First-principles data

Within r2SCAN+rVV10, GeHg$_{2}$Te$_{4}$ (I-4) is found to have a density of 7.17 g/cc, a formation energy ΔE$_{cp}$ relative to the most competing phases of -17 meV/atom and an energy of cohesion of 2.35 eV per atom.
Within DFT (r2SCAN), NaCl-type HK is found to have a ΔE$_{f}$ of -0.3 eV per atom. In the lab, it shows a formation enthalpy of -57.7 kJ/mol, or -0.299 eV/atom (rock-salt, 298 K).
Within r2SCAN+rVV10, Ti4CNF4 (P2/m) is found to have an average volume per atom of 11 Å3/atom.
Within DFT (r2SCAN), the Mg-Pt-Al compound Mg$_{2}$Pt$_{3}$Al (P4/mmm) is found to have an average volume per atom of 15 Å3/atom.
Th2Al (I4/mcm) was studied in linear response in PBEsol, where its electron-phonon mass enhancement parameter λ equals 0.56.
Within DFT-PBEsol, BaCaGe$_{4}$ (barium calcium germanide) (P6/mmm) is found to have a net spin moment of 0.0 Bohr magnetons per atom.
Within DFT (r2SCAN), BaBi2Sb (P4/mmm) is found to have a density of 8.49 g/cc, a formation energy ΔE$_{cp}$ relative to the most competing phases of 131 meV/atom, an energy of cohesion of 2.79 eV per atom and a DOS(E$_{F}$) of 0.51 per eV per atom.
Ge$_{3}$I$_{5}$TeTl (P3m1) was studied in DFT (r2SCAN), where its average volume per atom equals 37 Å3/atom.